First-principles data

Compound; Symmetry; Functional; R(450 nm) [%]; R(550 nm) [%]; R(633 nm) [%]; R(650 nm) [%]
Pd8SbTe2; No. 12; DFT-r2SCAN; 45; 51; 56; 57